Computed values

We ran r2SCAN+rVV10 on C$_7$H$_{12}$AgBrN$_2$O$_7$S [P$\bar{1}$] and found that its average electron effective mass is 5.90 mₑ.

We ran r2SCAN + spin-orbit coupling on Ba$_3$Al$_2$As$_4$ [C2/c] and found that its spin splitting ΔE$_{VB}$ is 0.00 meV, its valence-band spin-splitting coefficient α is 0.00 eV Å, its spin splitting Δ$_{CB}$ is 0.00 meV and its spin-splitting strength α in the conduction band is 0.00 eV Å.

We ran r2SCAN meta-GGA on RhPdPt$_2$ [P4/mmm] and found that its magnitude of the spin contribution to the rhodium magnetic moment in the presence of SOC is 0.64 μB, its magnitude of the spin contribution to the palladium magnetic moment in the presence of SOC is 0.37 μB, its magnitude of the spin contribution to the platinum magnetic moment in the presence of SOC is 0.26 μB and its total spin magnetization with SOC is 1.48 μB per formula unit.

When SmNiGe$_2$ [Cmcm] is calculated with r2SCAN meta-GGA, the samarium 5d occupation number per atom is 2.3, the centroid of the occupied Sm 5d PDOS (E$_F$ = 0) is -2.77 eV, the nickel 3d occupation number per atom is 8.9, the centroid of the occupied Ni 3d PDOS (E$_F$ = 0) is -2.35 eV, the germanium 4s occupation number per atom is 1.4 and the centroid of the occupied Ge 4s PDOS (E$_F$ = 0) is -9.14 eV.

We ran r2SCAN meta-GGA on GaO (gallium(II) oxide) [Immm] and found that its K/μ is 2.02, its compressional wave velocity is 5.92 km s⁻¹, its S-wave velocity V$_S$ is 3.23 km s⁻¹, its mean sound velocity v$_m$ is 3.60 km s⁻¹, its characteristic Debye temperature Θ is 452 K and its minimum lattice contribution to the thermal conductivity is 1.2 W/(m K).

We ran r2SCAN meta-GGA on CrPt6Al [P4/mmm] and found that its μ_Cr is 3.17 μB.

We ran r2SCAN meta-GGA on NiPt$_2$Zn [I4/mmm] and found that its closest Ni–Pt contact distance is 2.64 Å and its closest Pt–Zn contact distance is 2.64 Å.

When Ba$_2$ScCl$_7$ [P2$_1$/c] is calculated with r2SCAN+rVV10, the avg. Bader vol. (Ba) is 26.7 Å3, the avg. Bader vol. (Sc) is 9.5 Å3 and the avg. Bader vol. (Cl) is 30.3 Å3.